First-principles data

Formula & Symmetry & Functional & Mean atomic volume [Å3/atom] \\
\hline
Cu5Al & P-62m & EAM (force field) & 11.7 \\